Simulation summary

r²SCAN gives ordered BaIn0.5Ga1.5Al2 (No. 115) a quadrupole coupling size (In) of 230 MHz and a highest NQR line (In) of 38.4 MHz. r2SCAN+rVV10 predicts that the Mössbauer hyperfine parameters of 151Eu in Eu(SH)I (No. 186) has an isomer shift against EuF3 (Eu) of -13.1 mm/s, a quadrupole coupling (Eu) of 15.39 mm/s, a field gradient Vzz (Eu) of 12.2 ×10²¹ V/m² and a field gradient's asymmetry (Eu) of 0.00. r²SCAN gives CrZn2Ga (No. 123) a bulk modulus of 97 GPa. r²SCAN gives VCr2Ni9 (P4/mmm) an interband ε2 (0.5 eV) of 113, an interband ε2 (0.75 eV) of 66, an interband ε2 (1 eV) of 47, an interband ε2 (1.25 eV) of 44, an interband ε2 (1.5 eV) of 42 and an interband ε2 (2 eV) of 38. r²SCAN predicts that SC16 GaAs (No. 205) has an electrons per atom (filled shells, Ga 4s) of 1.1, a band centre from the Fermi level (filled shells, Ga 4s) of -6.99 eV, an electrons per atom (filled shells, Ga 4p) of 1.8, an electrons per atom (filled shells, As 4s) of 1.5, a band centre from the Fermi level (filled shells, As 4s) of -11.11 eV and an electrons per atom (filled shells, As 4p) of 3.6. r²SCAN predicts that Au4Bi (No. 74) has a reflectance (450 nm) of 61 %, a reflectance (550 nm) of 63 %, a reflectance (633 nm) of 65 % and a reflectance (650 nm) of 65 %. r²SCAN predicts that Sc3Ag2Zn9 (Immm) has a unscreened plasma energy of free electrons of 4.07 eV, a least unscreened plasma energy over polarisations of 3.30 eV, a lowest plasmon of 12.81 eV, a plasmonic quality −ε1/ε2 at 633 nm of 0.58, a sunlight absorbed by an opaque piece of 36 % and a daylight through a 10 nm film of 30 %. r²SCAN gives MnPt2Au6 (No. 12) a largest spin moment within a sphere of 4.26 μB. r²SCAN predicts that Al2Cr4Se9 (No. 165) has a magnetisation of 0.46 T. r²SCAN gives SmPd2Ge2 (I4/mmm) a states at the Fermi level per eV per atom of its element (Sm 5d) of 0.70, a states at the Fermi level per eV per atom of its element (Pd 4d) of 0.35, a states at the Fermi level per eV per atom of its element (Ge 4s) of 0.049 and a states at the Fermi level per eV per atom of its element (Ge 4p) of 0.35. r²SCAN predicts that ordered Hf0.25Zr0.75Pd3 (No. 123) has a resistivity times mean free path along worst axis of 48.8 ×10⁻¹⁶ Ω m². r2SCAN+rVV10 gives RuBrCl3 (No. 12) a volume of 24 Å³ per atom.